DFT (r2SCAN) run on Pt3Pd3Nb2 (Pmmm, orthorhombic), superlattice with 1/1 periodicity finished: mean distance from Pt to its 12 nearest neighbours = 2.799 Å
DFT (r2SCAN) run on Pt3Al3Nb2 (Pmmm, orthorhombic), superlattice with 1/1 periodicity finished: mean distance from Pt to its 12 nearest neighbours = 2.806 Å